First-principles data

Crystal & Symmetry & Functional & Result \\
\hline
LiMgPtAl & F-43m & r2SCAN meta-GGA & mean Bader basin volume (Li) 3.3 Å³; mean Bader basin volume (Mg) 5.7 Å³; mean Bader basin volume (Pt) 39.5 Å³; mean Bader basin volume (Al) 10.9 Å³ \\
MnAs$_{2}$S$_{4}$ & C2/m & r²SCAN+rVV10 & mean Bader basin volume (Mn) 11.2 Å³; mean Bader basin volume (As) 17.8 Å³; mean Bader basin volume (S) 25.4 Å³ \\
Ca3Ag4Ge4 & Immm & r2SCAN meta-GGA & mean Bader basin volume (Ca) 14.2 Å³; mean Bader basin volume (Ag) 21.9 Å³; mean Bader basin volume (Ge) 25.1 Å³ \\
MgGa$_{2}$S$_{4}$ & R$\bar{3}$m & r²SCAN+rVV10 & mean Bader basin volume (Mg) 5.4 Å³; mean Bader basin volume (Ga) 12.7 Å³; mean Bader basin volume (S) 28.4 Å³ \\
epsilon-Mg$_{23}$Al$_{30}$ & - & r2SCAN meta-GGA & mean Bader basin volume (Mg) 7.5 Å³; mean Bader basin volume (Al) 27.6 Å³ \\
FeNi8Si2 & Immm & r2SCAN meta-GGA & mean Bader basin volume (Fe) 10.1 Å³; mean Bader basin volume (Ni) 11.2 Å³; mean Bader basin volume (Si) 10.4 Å³ \\
Zr$_{2}$TiZn$_{5}$ & I4/mmm & r2SCAN meta-GGA & mean Bader basin volume (Zr) 16.6 Å³; mean Bader basin volume (Ti) 11.7 Å³; mean Bader basin volume (Zn) 17.1 Å³ \\
Na$_{2}$HgSe$_{2}$ & I4/mmm & r²SCAN+rVV10 & mean Bader basin volume (Na) 10.4 Å³; mean Bader basin volume (Hg) 37.5 Å³; mean Bader basin volume (Se) 41.8 Å³ \\
V8Zn2C3N3 & P-3m1 & r2SCAN meta-GGA & mean Bader basin volume (V) 8.7 Å³; mean Bader basin volume (Zn) 17.3 Å³; mean Bader basin volume (C) 10.5 Å³; mean Bader basin volume (N) 10.0 Å³ \\
Tl2MgHgI6 & R3 & r²SCAN+rVV10 & mean Bader basin volume (Tl) 34.8 Å³; mean Bader basin volume (Mg) 6.8 Å³; mean Bader basin volume (Hg) 28.6 Å³; mean Bader basin volume (I) 47.7 Å³ \\
SrYPt$_{4}$Si$_{4}$ & P4mm & r2SCAN meta-GGA & mean Bader basin volume (Sr) 16.5 Å³; mean Bader basin volume (Y) 14.9 Å³; mean Bader basin volume (Pt) 24.1 Å³; mean Bader basin volume (Si) 12.4 Å³ \\
PtAgZn$_{2}$ & P4/mmm & r2SCAN meta-GGA & mean Bader basin volume (Pt) 18.4 Å³; mean Bader basin volume (Ag) 17.6 Å³; mean Bader basin volume (Zn) 11.8 Å³ \\
C13H13BrO4S & P-1 & r²SCAN+rVV10 & mean Bader basin volume (C) 9.4 Å³; mean Bader basin volume (H) 6.5 Å³; mean Bader basin volume (O) 16.0 Å³; mean Bader basin volume (S) 16.5 Å³; mean Bader basin volume (Br) 36.4 Å³ \\
Sr$_{2}$CaSnS$_{4}$ & P2/m & r²SCAN+rVV10 & mean Bader basin volume (Sr) 18.5 Å³; mean Bader basin volume (Ca) 13.8 Å³; mean Bader basin volume (Sn) 22.8 Å³; mean Bader basin volume (S) 32.7 Å³ \\
Rb$_{2}$LiAgF$_{6}$ & Fm$\bar{3}$m & r2SCAN meta-GGA & mean Bader basin volume (Rb) 22.4 Å³; mean Bader basin volume (Li) 3.2 Å³; mean Bader basin volume (Ag) 12.1 Å³; mean Bader basin volume (F) 14.1 Å³ \\
FeC$_{6}$O$_{2}$N$_{6}$H$_{8}$ & C2/m & r²SCAN+rVV10 & mean Bader basin volume (Fe) 9.0 Å³; mean Bader basin volume (C) 8.4 Å³; mean Bader basin volume (O) 14.2 Å³; mean Bader basin volume (N) 18.5 Å³; mean Bader basin volume (H) 5.4 Å³ \\